Simulation summary

crystal  space group  method  result
Sn₂HgLi₂F₁₂  P312, No. 149  r2SCAN+rVV10  bulk modulus 56 GPa
MgGa3Sb8O16N  P2  r2SCAN+rVV10  total magnetic moment per atom 0.00 μB/atom
LiVO₄H₂  P1, No. 1  r2SCAN+rVV10  calculated E_g^dir 3.81 eV
Bi7Ni4AsO24  Cmme  r2SCAN+U  calculated density 8.16 g/cm^3; electronic density of states at the Fermi level N(E_F) 0.019 per eV per atom
SiS₂ (silicon(IV) sulfide)  C2/c, No. 15  r2SCAN  clamped-ion permittivity ε_∞ computed with the r2SCAN functional 4.29
NaCu6Rh9O18  C2/m  r2SCAN  V/N 12.1 A^3/atom
Fe₃Co₂Li₃O₈  Im-3m, No. 229  r2SCAN+U  ΔH_f -1.73 eV per atom
NiCs₄As₂  R-3m, No. 166  r2SCAN  V/N 44.4 A^3/atom